Computed values

* NH-terminated TiN(111) (1 ML of NH on the sites of the next N layer), Si atom (in SiH3; bonded to 3 H, and to N of the surface) of the adsorbed product of the step N-H* + SiH3(NiPr2) → N-SiH3* + HNiPr2, areal coverage of 1.08 per square nanometer: r²SCAN ΔSCF on r²SCAN+rVV10 geometries (remark: not checked against measurements; an idealized termination; the product may have lower forms) initial-state part of the Si 2p3/2 shift (relative to Si bonded to 3 H and N in gaseous SiH3(NiPr2), after adding the adsorbate-free surface's work function) -0.83 eV